Computed values

| formula | symmetry | theory | remark | net magnetic moment μ [μB/atom] |
|---|---|---|---|---|
| triclinic Cd₁₅Ga₁₆SnO₁₆N₁₆ | P1, no. 1 | HSE06 | - | 0.00 |
| hexagonal VMnSi₄ | P6₄22, no. 181 | r²SCAN | - | 0.00 |
| Ti3WSiB7 | Cmcm | PBEsol | - | 0.00 |
| hexagonal Na₂LiAs | P6₃/mmc, no. 194 | HSE06 | - | 0.00 |
| rhombohedral disodium peroxide | R3̄m, no. 166 | r²SCAN | the magnetic order is undecided | 0.50 |
| hexagonal Pt₂BiSb | P6̄m2, no. 187 | rev-vdW-DF2 | - | 0.00 |
| rhombohedral AcInO₃ | R3c, no. 161 | r²SCAN | - | 0.00 |
| rhombohedral MgTi₃C₂N₂ | R3̄m, no. 166 | r²SCAN | - | 0.00 |
| W2Co3Si | P63/mmc | r²SCAN | the magnetic order is undecided | 0.13 |
| monoclinic La₅NSe₄ | C2/m, no. 12 | r²SCAN | - | 0.00 |
| tetragonal Ti₂Ni₂Pt | I4/mmm, no. 139 | r²SCAN | - | 0.00 |
| orthorhombic CaCdO₂ | Pnma, no. 62 | HSE06 | - | 0.00 |
| monoclinic PbSbF₇ | P2₁, no. 4 | r²SCAN | - | 0.00 |
| LiRhZnSn | F-43m | r²SCAN | - | 0.00 |
| monoclinic RbYSn₂O₆ | P2₁/c, no. 14 | r²SCAN+rVV10 | - | 0.00 |
| triclinic Nb₂Mo₇RuB₁₀ | P1, no. 1 | r²SCAN | - | 0.00 |